an O vacancy in amorphous In-Ga-Zn oxide (In:Ga:Zn = 3:2:1), 174-atom sample no. 6 by DD-PBE0 + transition-state theory with r2SCAN prefactors (remark: a learned potential made the glass; not checked against measurements; corrected for the glass's own relaxation) → log10 D (cm²/s) at 100 °C, q = +2 -23.4, log10 D (cm²/s) at 200 °C, q = +2 -18.3, log10 D (cm²/s) at 300 °C, q = +2 -14.9, log10 D (cm²/s) at 400 °C, q = +2 -12.5